Computed values

Calculations on titanium disilicide (111) [Fddd]/CaPdF6(01-12) [R-3] with r2SCAN+rVV10 yield a minimum interfacial distance of 1.60 Å and a dipole potential step across the interface of -2.51 eV.
Calculations on NbTe2 on O-terminated diamond(001) with r²SCAN yield a specific interface energy γi of -1.17 J/m^2.
Calculations on Fm-3m BaSe(100) on P31c Si3N4(10-10) with r2SCAN+rVV10 with HSE06 band edges yield a valence band discontinuity ΔEv (positive if higher in BaSe) of 0.98 eV and a conduction band discontinuity ΔEc (positive if higher in BaSe) of -2.50 eV.
Calculations on beryllium occupying the silicon site at the interface of GaP grown on (001)-oriented silicon (1.69×10¹⁴ atoms/cm²) with r²SCAN yield an energy change on moving the impurity from bulk silicon to the interface of -1.06 eV.